With binary-encounter-Bethe (BEB) theory on G0W0 levels//ωB97X-D3(BJ), we obtain for gaseous MoF5(NHtBu) (name: (tert-butylamido)pentafluoromolybdenum) (remark: not checked against measurements) a total cross section for ionization by electron impact at 12 eV of 0.0856 Å², a total cross section for ionization by electron impact at 15 eV of 0.951 Å², a total cross section for ionization by electron impact at 20 eV of 5.16 Å², a total cross section for ionization by electron impact at 30 eV of 12.5 Å², a total cross section for ionization by electron impact at 50 eV of 19.7 Å² and a total cross section for ionization by electron impact at 70 eV of 22.2 Å².